Calculated properties

HSE06-D3(BJ)//r²SCAN+rVV10 gives the etch step (*O)2Si(OH)2 + H2O(g) + H2O(g) → (*O)Si(OH)3 + *OH + H2O(g) (H2O breaking the Si-O back bond, with a second H2O as the proton's relay; once the site has reacted with 1 H2O) on amorphous SiO$_{2}$ surface with 1.4 free OH/nm² (reacting Si initially has O nearest neighbors at 1.61, 1.63, 1.63 and 1.64 Å and loses its bond to the one at 1.61 Å, 1.45 nm² cell) (remark: r2SCAN+rVV10 missed its lab check on barriers; a higher saddle may lie on the way; one patch of a glass that a learned potential made; one site of one small amorphous model; the barrier may be largely the molecule's release from another site; the saddle may be that of another motion; the surface is metastable, as it has a lower form) an E(TS) − E(adsorbed reactants) of 2.53 eV, a TS energy relative to isolated reactants of 0.37 eV and a reverse barrier from the adsorbed products of 1.17 eV.